DFT results

SevenNet-l3i5 (machine-learned potential) run on SnBi2CaO6 (space group P-6m2) finished: lowest optical phonon at the zone centre (negative if imaginary) = -142.9 cm⁻¹
SevenNet-l3i5 (machine-learned potential) run on SnCoIn2 (space group P6_3/mmc) finished: lowest optical phonon at the zone centre (negative if imaginary) = 26.20 cm⁻¹
PET-OMAD-S (machine-learned potential) run on Ge2Sn2STe3 (space group P4/mmm) finished: lowest optical phonon at the zone centre (negative if imaginary) = -104.8 cm⁻¹
PET-OMAD-S (machine-learned potential) run on Zn2HgMg3S6 (space group Cm) finished: lowest optical phonon at the zone centre (negative if imaginary) = 30.19 cm⁻¹
DFT-PBEsol run on Cd3Be2Te5 (space group Imm2) finished: lowest optical phonon at the zone centre (negative if imaginary) = 25.83 cm⁻¹, mean electronic relative permittivity = 8.447, long-wavelength refractive index (mean over directions) = 2.906
DFT-PBEsol run on La3Mg4Y (space group P4/mmm) finished: lowest optical phonon at the zone centre (negative if imaginary) = 59.97 cm⁻¹
SevenNet-0+D3(BJ) (machine-learned potential) run on C6H4BClF3PO2 (space group C2/c) finished: lowest optical phonon at the zone centre (negative if imaginary) = 20.77 cm⁻¹
PET-OMat-S (machine-learned potential) run on Ni4Pt2CoFe (space group P-4m2) finished: lowest optical phonon at the zone centre (negative if imaginary) = 65.30 cm⁻¹
PET-OMAD-S (machine-learned potential) run on Pb2Mg2KRb3 (space group Pm) finished: lowest optical phonon at the zone centre (negative if imaginary) = 34.55 cm⁻¹
DFT-PBEsol run on GaAgCl3Br (space group P1) finished: lowest optical phonon at the zone centre (negative if imaginary) = 26.28 cm⁻¹, mean electronic relative permittivity = 3.143, long-wavelength refractive index (mean over directions) = 1.773
PET-OMat-S (machine-learned potential) run on CoAgInBi (space group Pmn21) finished: lowest optical phonon at the zone centre (negative if imaginary) = 36.95 cm⁻¹
EAM (force field) run on Cu3Pt (space group Pm-3m) finished: lowest optical phonon at the zone centre (negative if imaginary) = 143.0 cm⁻¹